r2SCAN+rVV10 gives C$_{12}$H$_{2}$F$_{8}$N$_{2}$S$_{4}$ (#14) a mean Bader basin volume (C) of 8.5 Å³, a mean Bader basin volume (H) of 3.1 Å³, a mean Bader basin volume (N) of 12.3 Å³, a mean Bader basin volume (S) of 25.0 Å³ and a mean Bader basin volume (F) of 14.9 Å³.

r2SCAN+rVV10 gives C$_{7}$H$_{3}$FIN (#2) a mean Bader basin volume (C) of 10.3 Å³, a mean Bader basin volume (H) of 6.7 Å³, a mean Bader basin volume (N) of 21.7 Å³, a mean Bader basin volume (I) of 46.6 Å³ and a mean Bader basin volume (F) of 16.7 Å³.

r2SCAN+U+rVV10 gives Rb2CuBr3Cl (Immm) a mean Bader basin volume (Rb) of 27.8 Å³, a mean Bader basin volume (Cu) of 11.3 Å³, a mean Bader basin volume (Br) of 37.7 Å³ and a mean Bader basin volume (Cl) of 26.9 Å³.

r2SCAN predicts that intermetallic Fe$_{2}$Pd$_{2}$Au (#12) has a mean Bader basin volume (Fe) of 10.9 Å³, a mean Bader basin volume (Pd) of 16.2 Å³ and a mean Bader basin volume (Au) of 18.7 Å³.

r2SCAN+rVV10 gives Ca$_{5}$Sb$_{3}$F (#140) a mean Bader basin volume (Ca) of 15.2 Å³, a mean Bader basin volume (Sb) of 51.7 Å³ and a mean Bader basin volume (F) of 15.5 Å³.

r2SCAN predicts that PbYF7 (P21) has a mean Bader basin volume (Pb) of 12.9 Å³, a mean Bader basin volume (Y) of 11.8 Å³ and a mean Bader basin volume (F) of 15.6 Å³.

r2SCAN predicts that Ti$_{2}$CrB$_{6}$ (titanium chromium boride) (#191) has a mean Bader basin volume (Ti) of 8.2 Å³, a mean Bader basin volume (Cr) of 8.8 Å³ and a mean Bader basin volume (B) of 8.2 Å³.

r2SCAN gives Ba7In10 (R-3m) a mean Bader basin volume (Ba) of 33.7 Å³ and a mean Bader basin volume (In) of 36.7 Å³.

r2SCAN+rVV10 gives BaAcGaS$_{4}$ (barium actinium gallium sulfide) (#11) a mean Bader basin volume (Ba) of 27.0 Å³, a mean Bader basin volume (Ga) of 11.6 Å³, a mean Bader basin volume (Ac) of 24.1 Å³ and a mean Bader basin volume (S) of 30.6 Å³.

r2SCAN+rVV10 predicts that Zn3AsBr3 (Pm) has a mean Bader basin volume (Zn) of 15.5 Å³, a mean Bader basin volume (As) of 30.0 Å³ and a mean Bader basin volume (Br) of 36.6 Å³.

r2SCAN predicts that intermetallic Mg$_{8}$Pd$_{2}$Au (#71) has a mean Bader basin volume (Mg) of 7.4 Å³, a mean Bader basin volume (Pd) of 48.4 Å³ and a mean Bader basin volume (Au) of 50.5 Å³.

r2SCAN predicts that Hf$_{3}$N$_{4}$ (hafnium nitride) (#227) has a mean Bader basin volume (Hf) of 11.2 Å³ and a mean Bader basin volume (N) of 14.7 Å³.

r2SCAN+rVV10 gives Cs$_{2}$SnBr$_{2}$Cl$_{2}$ (#139) a mean Bader basin volume (Cs) of 40.5 Å³, a mean Bader basin volume (Sn) of 21.1 Å³, a mean Bader basin volume (Br) of 46.9 Å³ and a mean Bader basin volume (Cl) of 31.9 Å³.

r2SCAN+rVV10 predicts that cinnabar (HgS) has a mean Bader basin volume (Hg) of 23.5 Å³ and a mean Bader basin volume (S) of 24.1 Å³.

r2SCAN predicts that Y2CoNi3 (R-3m) has a mean Bader basin volume (Y) of 14.5 Å³, a mean Bader basin volume (Ni) of 15.6 Å³ and a mean Bader basin volume (Co) of 15.4 Å³.

r2SCAN gives intermetallic LaMg$_{6}$In$_{6}$ (#71) a mean Bader basin volume (La) of 26.6 Å³, a mean Bader basin volume (Mg) of 7.9 Å³ and a mean Bader basin volume (In) of 39.9 Å³.

r2SCAN+rVV10 predicts that C$_{18}$H$_{12}$F$_{3}$NO$_{3}$ (#2) has a mean Bader basin volume (C) of 9.7 Å³, a mean Bader basin volume (H) of 6.3 Å³, a mean Bader basin volume (O) of 17.3 Å³, a mean Bader basin volume (N) of 10.5 Å³ and a mean Bader basin volume (F) of 15.0 Å³.

r2SCAN predicts that Ca3NiGa3Si2 (P-62m) has a mean Bader basin volume (Ca) of 13.2 Å³, a mean Bader basin volume (Ni) of 18.8 Å³, a mean Bader basin volume (Ga) of 20.1 Å³ and a mean Bader basin volume (Si) of 27.2 Å³.

r2SCAN predicts that intermetallic Mg$_{8}$Cu (#139) has a mean Bader basin volume (Mg) of 18.1 Å³ and a mean Bader basin volume (Cu) of 40.1 Å³.

r2SCAN gives intermetallic ScRu$_{2}$Be$_{2}$ (#127) a mean Bader basin volume (Sc) of 9.5 Å³, a mean Bader basin volume (Ru) of 23.2 Å³ and a mean Bader basin volume (Be) of 2.8 Å³.

r2SCAN gives Ni5SnSb (P4/mmm) a mean Bader basin volume (Ni) of 12.5 Å³, a mean Bader basin volume (Sn) of 14.9 Å³ and a mean Bader basin volume (Sb) of 20.0 Å³.

r2SCAN predicts that LaRhO$_{3}$ (lanthanum rhodium oxide) (#63) has a mean Bader basin volume (La) of 16.3 Å³, a mean Bader basin volume (Rh) of 12.0 Å³ and a mean Bader basin volume (O) of 11.1 Å³.

r2SCAN predicts that Na2BiAtO6 (P21/c) has a mean Bader basin volume (Na) of 8.2 Å³, a mean Bader basin volume (Bi) of 12.9 Å³, a mean Bader basin volume (At) of 14.1 Å³ and a mean Bader basin volume (O) of 15.0 Å³.

r2SCAN predicts that intermetallic CaLa$_{2}$Ag$_{3}$ (#123) has a mean Bader basin volume (Ca) of 15.4 Å³, a mean Bader basin volume (La) of 24.8 Å³ and a mean Bader basin volume (Ag) of 32.1 Å³.